{"formula": "cubic Cd3SnTe4", "sg": "Pm-3m, #221", "case": "[110], [001] shear strain component = +2.25%", "xc": "DFT-r2SCAN", "calculated band gap [eV]": 0.0}
{"formula": "tetragonal Au2BiSr2", "sg": "P4/mbm, #127", "xc": "MACE-MPA-0 (machine-learned potential)", "bulk modulus [GPa]": 38}
{"formula": "orthorhombic MoP2", "sg": "Cmc21, #36", "xc": "DFT-r2SCAN", "longest distance from Mo to its first shell of neighbours [Å]": 2.509}
{"formula": "rhombohedral FeNi2O6Ta", "sg": "R3, #146", "xc": "OFR2", "remark": "doubtful", "mean electron effective mass [m_e]": 3.65}
{"formula": "C8H6O4S2W", "sg": "P-1", "case": "at 2 GPa", "xc": "rev-vdW-DF2", "mean electron effective mass [m_e]": 2.93}
{"formula": "tetragonal Fe4V5W", "sg": "P4/mmm, #123", "xc": "rVV10", "lowest optical phonon at the zone centre (negative if imaginary) [cm⁻¹]": 60.28}
{"formula": "Nb2MoNi", "sg": "Fm-3m", "case": "on the lattice of Nb2MoRu", "xc": "DFT-r2SCAN", "remark": "doubtful: the cells may be in different spin or electronic states, so their differences needn't come from the stated change", "bulk modulus [GPa]": 167}
{"formula": "rhombohedral ordered RhAl0.625Ga0.375", "sg": "R3, #146", "xc": "DFT (LDA)", "remark": "doubtful: it includes the strain energy of another functional's geometry", "formation energy [eV/atom]": -0.8}